According to optB88-vdW//r²SCAN+rVV10, the reaction [C2H5O]* + Hf(OtBu)4 → OtBu* + [C2H5O]Hf(OtBu)3 (Hf(OtBu)4 = tetrakis(tert-butoxo)hafnium) at a full inhibitor layer of ethanol (bound by EtOH + OH* → C2H5O* + H2O; 5.9 per nm²) on amorphous HfO2 with 6.7 OH per nm² (1.19 nm² cell) (remark: not checked against measurements; from a constrained structure, not a true saddle; one patch of a glass that a learned potential made; the constraint may raise the top) has a ΔE‡ relative to the separated reactants of 1.51 eV.